Calculated properties

## Zr-Ag-Zn compound Zr$_{4}$AgZn in P4/mmm, (110)-oriented surface, slab thickness = 4.6 Å
r2SCAN+D3(BJ)-ATM results
surface energy: 1.88 J/m2

## HfZrN2 in P-6m2
rMS-RPBEl results
density of states within about 0.4 eV of the Fermi level: 0.248 states/eV per atom

## BaMgO$_{2}$ (barium magnesium oxide) in P4/nmm, (100)-oriented surface, slab thickness = 7.8 Å
HISS results
remark: doubtful: it includes the strain energy of another functional's geometry
surface energy: 0.96 J/m2

## CdGe$_{2}$O$_{5}$ in P-1, copper dopant on a cadmium site (Cu$_\text{Cd}$), site fraction 1/4
DFT-HSE06 results
remark: doubtful: it includes the strain energy of another functional's geometry
substitution energy: 1.45 eV

## Br$_{3}$Cl$_{5}$Mo$_{2}$O$_{2}$ in P1
rev-vdW-DF2 results
energy of mixing from MoOBr4 and MoOCl4 in the I4 structure: 2.783 meV/atom

## Cu$_{2}$ZnSnSe$_{4}$ (copper zinc tin selenide) in I-42m, platinum dopant on a copper site (Pt$_\text{Cu}$), site fraction 1/10
r2SCAN+rVV10 results
computed gap between filled and empty levels: 0.000 eV

## Ga$_{2}$In$_{3}$P$_{3}$Sb$_{2}$ (010) in Cm, slab thickness = 6.3 Å
DFT-HSE06 results
mean distance to the nearest neighbour: 2.491 Å
distance between the film's outermost nuclei: 5.236 Å
shortest distance between two atoms: 2.330 Å

## CsRbTl$_{2}$I$_{4}$ (cesium rubidium thallium iodide) in P2/m, potassium dopant on a cesium site (K$_\text{Cs}$), site fraction 1/4
BEEF-vdW results
computed widest gap near the Fermi level: 3.107 eV
computed gap between filled and empty levels: 3.107 eV

## Ti4PdS8 in I-4m2
DFT-HSE06 results
computed gap between filled and empty levels: 0.098 eV

## CaPb$_{4}$S$_{5}$ (calcium lead sulfide) in I4/m, antimony dopant on a lead site (Sb$_\text{Pb}$), site fraction 1/12
vdW-DF2 results
substitution energy: 1.80 eV

## Ru-Ir-Co compound RuIrCo$_{3}$, slab model of the (010) surface, ca. 7 Å thick, in the ordered crystal's own setting, outermost Co sites occupied by Ni
DFT-PBEsol results
mean distance to the nearest neighbour: 2.467 Å
height between the outermost atoms: 5.282 Å
distance from a replaced site to the nearest atom of the rest of the film: 2.446 Å

## Al$_{2}$GeO$_{5}$ in Cmcm
DFT-r2SCAN results
density: 4.350 g/cm³
mean distance to the nearest neighbour: 1.828 Å
lattice constant a: 3.582 Å
lattice constant b: 9.337 Å
lattice constant c: 9.432 Å
mean distance from Al to its 6 nearest neighbours: 1.921 Å

## Ba-Rh-Co-Sn compound BaRhCoSn$_{2}$ in P4/nmm
BEEF-vdW results
computed band gap: 0.00 eV

## HfZr$_{2}$N (hafnium zirconium nitride) in R-3m, (11-20)-oriented surface, slab thickness = 6.4 Å
DFT-r2SCAN results
mean distance to the nearest neighbour: 2.362 Å
distance between the film's outermost nuclei: 4.834 Å
shortest distance between two atoms: 2.069 Å

## CoRh3Sb8 in P1
DFT-r2SCAN results
mean distance from Co to its 6 nearest neighbours: 2.574 Å

## In5Ga3Sb8 in P1, Sn substituting for Ga (site 3 of 3), 1 in 6
DFT-HSE06 results
remark: doubtful: it includes the strain energy of another functional's geometry
substitution energy: 0.91 eV

## Zr-Zn compound ZrZn$_{3}$ in P6$_{3}$/mmc, (0001)-oriented surface, slab thickness = 6.5 Å
DFT-PBEsol results
surface energy: 1.66 J/m2

## monoclinic AlNbO$_{4}$, tin dopant on an aluminum site (Sn$_\text{Al}$), site fraction 1/6
DFT-HSE06 results
computed widest gap near the Fermi level: 3.901 eV
computed gap between filled and empty levels: 1.399 eV
net spin moment of the cell: 1 μB
largest spin moment on one atom: 0.429 μB

## GeO$_{4}$Si in I-4, aluminum dopant on a germanium site (Al$_\text{Ge}$), site fraction 1/5
DD-RSH-CAM results
remark: doubtful: the k-mesh, or the interpolation on it, may be too coarse
computed widest gap near the Fermi level: 6.722 eV
computed gap between filled and empty levels: 0.000 eV

## Pd2Pt5Au3Ag in Cm
PET-OMat-S (machine-learned potential) results
transverse speed of sound in a polycrystal: 1.451 km/s
elastic Debye temperature: 192.9 K

## La$_{5}$SSe$_{4}$ (100) in I4/mmm, slab thickness = 8.5 Å
DFT-HSE06 results
remark: doubtful: it includes the strain energy of another functional's geometry
surface energy: 0.92 J/m2

## AlGe$_{2}$InO$_{7}$ in Imma
DFT-HSE06 results
mean distance from Al to its 2 nearest neighbours: 1.930 Å

## BaAl$_{4}$Se$_{7}$ (barium aluminum selenide) in Pc, neutral aluminum monovacancy (V$_\text{Al}$) (site 1 of 4), 24-atom host supercell, chemical potentials taken from the elemental phases
DFT-HSE06 results
formation energy: 4.05 eV

## BaSi$_{2}$ (barium silicide) in P4$_{3}$32, calcium dopant on a barium site (Ca$_\text{Ba}$), site fraction 1/16
BEEF-vdW results
computed gap between filled and empty levels: 0.065 eV